ωB97M-V//r2SCAN+rVV10 run on (100) surface of β-ZrF₄, reaction Zr* + 4 F* + 4 SiBr4(g) → Zr vacancy + ZrBr4(g) + 4 SiFBr3(g) at a top Zr atom (originally bonded to 6 F), lateral cell area of 1.54 nm² (remark: r2SCAN+rVV10 missed its lab check on which materials etch) finished: overall reaction energy per atom removed = 2.20 eV
r2SCAN+rVV10 run on bulk AlF3 (space group R-3c), etch reaction AlF3(s) + 2 HI(g) → AlFI2(g) + 2 HF(g) finished: overall reaction energy per atom removed = 4.07 eV
ωB97M-V//r2SCAN+rVV10 run on crystalline ScF₃ (space group Pm-3m), etch reaction ScF3(s) + 2 CH3OH(g) → ScF(OCH3)2(g) + 2 HF(g) (remark: only r2SCAN+rVV10 has a lab check's verdict) finished: overall reaction energy per atom removed = 4.80 eV
HSE06-D3(BJ)//r2SCAN+rVV10 run on a-AlOF, reaction Al* + 3 F* + CO(g) → Al vacancy + AlF3(CO)(g) at a top Al atom (originally bonded to 4 F and 2 O), restructured surface, 1.39 nm² supercell (remark: not checked against measurements; one site of one small amorphous model) finished: overall reaction energy per atom removed = 4.59 eV
RPBE//r2SCAN+rVV10 run on CuCl₂(001) slab, reaction Cu* + 2 Cl* + H2(g) → Cu vacancy + CuHCl(g) + HCl(g) at a top Cu atom (originally bonded to 4 Cl), lateral cell area of 1.67 nm² (remark: r2SCAN+rVV10 missed its lab check on which materials etch; a lower magnetic state may exist; its electronic state is in doubt) finished: overall reaction energy per atom removed = 2.40 eV
r2SCAN+rVV10 run on crystalline Al₂O₃ (space group R-3c), etch reaction 1/2 Al2O3(s) + 3 CH3OH(g) → Al(OCH3)3(g) + 1.5 H2O(g) finished: overall reaction energy per atom removed = 2.46 eV
rev-vdW-DF2//r2SCAN+rVV10 run on LaF₃(0001) slab, reaction La* + 3 F* + 2 CH4(g) → La vacancy + LaF(CH3)2(g) + 2 HF(g) at a top La atom (originally bonded to 9 F), lateral cell area of 1.33 nm² (remark: r2SCAN+rVV10 missed its lab check on which materials etch) finished: overall reaction energy per atom removed = 10.97 eV
r2SCAN+rVV10 run on fluorinated m-HfO₂(1̄11), F areal density 18.3 × 10¹⁴ cm⁻², reaction Hf* + 4 F* + 3 H(Me2amd)(g) → Hf vacancy + HfF(Me2amd)3(g) + 3 HF(g) (Me2amd = N,N'-dimethylacetamidinate) at a top Hf atom (originally bonded to already come out onto the surface, 6.3 Å from its site, and has 6 F), restructured surface, 1.31 nm² supercell (remark: this method missed its lab check on which materials etch; the surface has many rebuilt forms, and lower ones may exist; the surface is metastable, as it has a lower form) finished: overall reaction energy per atom removed = 4.10 eV
ωB97M-V//r2SCAN+rVV10 run on NiCl₂(101̄4) with one added NiCl₂ unit, reaction Ni* + 2 Cl* + 2 CH4(g) → Ni(CH3)2(g) + 2 HCl(g) at the added Ni atom (originally bonded to 4 Cl), lateral cell area of 1.44 nm² (remark: r2SCAN+rVV10 missed its lab check on which materials etch; another spin state is close in energy) finished: overall reaction energy per atom removed = 5.29 eV
rev-vdW-DF2//r2SCAN+rVV10 run on bulk ZnO (space group P63mc), etch reaction ZnO(s) + 2 CF3COOH(g) → Zn(CF3COO)2(g) + H2O(g) (remark: only r2SCAN+rVV10 has a lab check's verdict) finished: overall reaction energy per atom removed = 0.78 eV
ωB97M-V//r2SCAN+rVV10 run on crystalline In₂O₃ (space group Ia-3), etch reaction 1/2 In2O3(s) + 3 HCl(g) + pyridine(g) → InCl3(py)(g) + 1.5 H2O(g) (py = pyridine) (remark: only r2SCAN+rVV10 has a lab check's verdict) finished: overall reaction energy per atom removed = -1.61 eV
HSE06-D3(BJ)//r2SCAN+rVV10 run on bulk MgF2 (space group P42/mnm), etch reaction MgF2(s) + HCl(g) → MgFCl(g) + HF(g) (remark: only r2SCAN+rVV10 has a lab check's verdict) finished: overall reaction energy per atom removed = 3.97 eV
RPBE//r2SCAN+rVV10 run on InF₃(011̄2) slab, reaction In* + 3 F* + SiBr4(g) → In vacancy + InF2Br(g) + SiFBr3(g) at a top In atom (originally bonded to 6 F), lateral cell area of 1.17 nm² (remark: r2SCAN+rVV10 missed its lab check on which materials etch) finished: overall reaction energy per atom removed = 2.05 eV
RPBE//r2SCAN+rVV10 run on (1̄11) surface of β-ZrF₄, reaction Zr* + 4 F* + Si(CH3)3(OCH3)(g) → Zr vacancy + ZrF3(OCH3)(g) + SiF(CH3)3(g) at a top Zr atom (originally bonded to 6 F), lateral cell area of 1.80 nm² (remark: r2SCAN+rVV10 missed its lab check on which materials etch) finished: overall reaction energy per atom removed = 0.33 eV
r2SCAN+rVV10 run on ZnF₂(110) slab, reaction Zn* + 2 F* + Si(CH3)3(OCH3)(g) → Zn vacancy + ZnF(OCH3)(g) + SiF(CH3)3(g) at a top Zn atom (originally bonded to 5 F), lateral cell area of 1.65 nm² (remark: this method missed its lab check on which materials etch) finished: overall reaction energy per atom removed = 3.84 eV
RPBE//r2SCAN+rVV10 run on crystalline HfF₄ (space group C2/c), etch reaction HfF4(s) + 3 HBr(g) → HfFBr3(g) + 3 HF(g) (remark: only r2SCAN+rVV10 has a lab check's verdict) finished: overall reaction energy per atom removed = 1.17 eV